the aqueous cleavage of the Si-O bond of Si(OH)3-OH by HF, 3 further explicit waters, etchant at 1 mol/L, an alternative to the lowest path found, associative path by ωB97M-V/C-PCM//B3LYP-D4 (remark: this method missed its lab check) → Gibbs energy barrier at 25 °C (largest rise from the reactants or any minimum reached first) 77.7 kJ/mol
the aqueous cleavage of the Si-N bond of Si(NH2)2F-NH2 (a cluster model of silicon nitride) by acid hydrolysis with H3O⁺, 3 further explicit waters, etchant at 1 mol/L, an alternative to the lowest path found, associative path by DLPNO-CCSD(T)/CBS//B3LYP-D4 plus ωB97M-V/SMD solvation (remark: this method missed its lab check; ωB97M-V's Si-N barriers are far below those from measured etch rates) → Gibbs energy barrier at 25 °C (largest rise from the reactants or any minimum reached first) 55.4 kJ/mol